When the reaction Hf(NMe2)4 → Hf(NMe2)3* + NMe2* (dissociative adsorption) on clean rutile SnO$_2$(110) (surface cell area 1.29 nm²) is calculated with r²SCAN+rVV10 (remark: charge probably enters the slab's conduction band, so it's sensitive to the k-mesh and method; its electronic state is in doubt; sensitive to the slab's thickness; the saddle covers only a later part of the step), the Bader charge of the reacting Sn atom at the transition state is 2.54 e, the Bader charge of the reacting O atom at the transition state is -1.33 e, the Bader charge of the reacting Hf atom at the transition state is 2.52 e and the Bader charge of the reacting N atom at the transition state is -1.14 e.